Calculated properties

r²SCAN predicts that Ni$_2$TiHfSi$_2$ (R3m) (biaxial ε$_∥$ = -1.5%, (0001) plane) has an effective mass of electrons of 0.78 m_0.
AM05 gives 2H delafossite AlAgO$_2$ an effective mass of electrons of 0.48 m_0.
LDA predicts that SrPbAsBr (R3m) has an effective mass of electrons of 0.25 m_0.
LDA predicts that Pb$_3$Cd$_2$S$_3$Se$_2$ (Imm2) has an effective mass of electrons of 0.90 m_0.
LDA predicts that SnCaCl$_4$ (C2/m) has an effective mass of electrons of 0.83 m_0.
r²SCAN gives ZnCu$_2$GeS$_2$Te$_2$ (C2) an effective mass of electrons of 0.09 m_0.
PBEsol predicts that LiCuZnHfS4 (P222) has an effective mass of electrons of 0.50 m_0.
optB88-vdW gives alpha-B ((11$\bar{2}$0) plane strained biaxially by +2.4%, remaining dimensions unchanged) an effective mass of electrons of 0.64 m_0. Experiment gives unstrained B (β-rhombohedral, R-3m) an electron mass of 4.5 m_e.
PBEsol+SOC predicts that Li2MgBeN2 (R3m) has an effective mass of electrons of 0.38 m_0.
r2SCAN+D3(BJ) gives C10H2I2O2S2 (P21/c) (at 4.5 GPa) (remark: doubtful) an effective mass of electrons of 2.64 m_0.
r²SCAN gives YbNaO$_2$ (R$\bar{3}$m) an effective mass of electrons of 0.40 m_0.
r2SCAN+D3(BJ) predicts that C$_5$H$_4$N$_2$O$_3$S$_2$ (P$\bar{1}$) (at p = 2 GPa) has an effective mass of electrons of 2.00 m_0.